When Y2AuPd3 (P4mm) is calculated with DFT-PBEsol, the bulk modulus is 117 GPa.
We ran SevenNet-l3i5 (machine-learned potential) on SrLaAg2Si2 (Pmma) (remark: doubtful: it relaxed to a cell whose proportions differ from the given one's by over 8%) and found that its bulk modulus is 63 GPa.
When rhombohedral GeSi12C (R3m, No. 160) is calculated with MACE-MPA-0 (machine-learned potential), the bulk modulus is 88 GPa.
We ran DFT (r2SCAN) on ZrAl6 (Fm-3m) and found that its bulk modulus is 91 GPa.
When cubic Nb3Se (Pm-3n, No. 223) is calculated with hybrid DFT (HSE06), the bulk modulus is 176 GPa.
We ran DFT-PBEsol on monoclinic Mg4Sn2S3Se3 (Cm, No. 8) and found that its bulk modulus is 62 GPa.
We ran PET-MAD-S 1.6 (machine-learned potential) on triclinic AlInGa2PSb3 (P1, No. 1) (P1 ordering, 83% unlike pairs) and found that its bulk modulus is 51 GPa.
We ran PBE0 on cubic Be3HgSe4 (P-43m, No. 215) and found that its bulk modulus is 72 GPa.
When cubic perovskite LiTaO3 is calculated with PET-OMat-S (machine-learned potential), the bulk modulus is 197 GPa. When LiTaO3 (R3c) is measured, the bulk modulus is 124.6 GPa (single crystal, 298 K, constant E, Reuss value from measured single-crystal elastic constants).
When VRuGa (P63/mmc) is calculated with DFT (r2SCAN), the bulk modulus is 217 GPa.
When tetragonal ErNiGa5 (P4/mmm, No. 123) is calculated with SevenNet-0 (machine-learned potential), the bulk modulus is 76 GPa.
When trigonal Tl2Se (P-3m1, No. 164) is calculated with MACE-MPA-0 (machine-learned potential), the bulk modulus is 13 GPa.